Computed values

indium dangling bond with two P neighbours and one O neighbour plus an added H atom, near an Al<sub>2</sub>O<sub>3</sub>/InP(001) (In-terminated) interface, 0.3 Å into the InP from interface 2, the lower cation-terminated (001) face of InP against Al2O3; r²SCAN (remark: one site in one model; shallow levels aren't counted; a lower structure may be missing; a form with H as a separate proton is probably lower); equilibrium defect charge state across the full band gap of InP 0.00 e